Simulation summary

Q: What does r2SCAN+rVV10 give for the reaction O-H* + GeCl4 → O-GeCl3* + HCl (first ligand exchange) on low-cristobalite SiO₂(101) carrying 4.9 single (Q³) SiOH groups per 100 Å² (lateral cell size 1.63 nm²)?
A: The TS bond length of the new H-Cl bond is 1.95 angstrom, the TS bond length of the new Ge-O bond is 1.93 angstrom, the saddle-point distance R(O···H) of the bond broken in the reaction is 1.01 angstrom and the saddle-point distance R(Ge···Cl) of the bond broken in the reaction is 2.66 angstrom.